Simulation summary

r²SCAN predicts that a substitutional In impurity at the Zn site (InZn) (9-fold site) in Zn5Rh2La [Immm] (site fraction 1/20) has an average DOS within approximately ±0.4 eV of the Fermi level of 0.454 states/eV per atom.
SCAN+rVV10 predicts that a substitutional Li impurity at the Mg site (LiMg) in Au2YMg [P63/mmc] (site fraction 1/8) has an average DOS within approximately ±0.4 eV of the Fermi level of 0.502 states/eV per atom.